intermetallic Hf2ZrIr (space group P4/mmm, tetragonal) by DFT (r2SCAN) => absorption cross section per unit volume of a small sphere in water from 400 to 700 nm 16 μm²/μm³, absorption cross section per unit volume of a small sphere in water from 700 to 1350 nm 4.8 μm²/μm³
intermetallic Ti3Nb13 (space group Amm2, orthorhombic) by DFT (r2SCAN) => orbital-resolved DOS at EF for Ti 3d (eV⁻¹ per Ti atom) 1.84, orbital-resolved DOS at EF for Nb 4d (eV⁻¹ per Nb atom) 1.17
intermetallic YRhSn (space group P-62m, hexagonal) by DFT (r2SCAN) => shear elastic modulus 44.0 GPa, Young's modulus (Y) 117 GPa, Poisson's coefficient ν 0.33, theoretical density 8.21 g/cm³, bulk modulus B 115 GPa, universal anisotropy factor AU 0.63
C8H13Cl2N5O4Zn (space group P-1) by r2SCAN+rVV10 shifted to the HSE06 gap => direct absorption edge (α = 1 μm⁻¹) 4.38 eV, calculated absorption onset relative to the band gap 0.05 eV, direct absorption edge (α = 10 μm⁻¹) 4.47 eV, coefficient of direct absorption for 589 nm light 0.00 per μm, ideal solar conversion efficiency of a 0.5 micron thick PV cell without phonon-assisted absorption 0.0 %
silver copper gold fluoride (Ag2CuAuF6) (space group P-1, triclinic) by DFT (r2SCAN) => 4d orbital population per Ag atom (occupied states) 9.9, mean energy of the filled silver 4d states measured from the valence band edge -1.64 eV, 3d orbital population per Cu atom (occupied states) 9.1, mean energy of the filled copper 3d states measured from the valence band edge -2.06 eV, 5d orbital population per Au atom (occupied states) 9.2, mean energy of the filled gold 5d states measured from the valence band edge -3.30 eV
Sc5Co4Ru (space group P4/mmm) by DFT (r2SCAN) => interband ε2 averaged over 800–2500 nm 32
titanium vanadium manganese arsenide (TiVMn2As4) (space group P2/m, monoclinic) by DFT (r2SCAN) => orbital-resolved DOS at EF for Ti 3d (eV⁻¹ per Ti atom) 1.10, orbital-resolved DOS at EF for V 3d (eV⁻¹ per V atom) 0.80, orbital-resolved DOS at EF for Mn 3d (eV⁻¹ per Mn atom) 0.41, orbital-resolved DOS at EF for As 4s (eV⁻¹ per As atom) 0.014, orbital-resolved DOS at EF for As 4p (eV⁻¹ per As atom) 0.19
RbSrMoF6 (space group Imma) by r2SCAN+U => size of the Sr NMR quadrupolar coupling CQ 60.3 MHz, highest NQR transition frequency for Sr 9.37 MHz, Mo-site Vzz 12.2 ×10²¹ V/m², η of the EFG at Mo 0.04, size of the Mo NMR quadrupolar coupling CQ 6.47 MHz, highest NQR transition frequency for Mo 1.94 MHz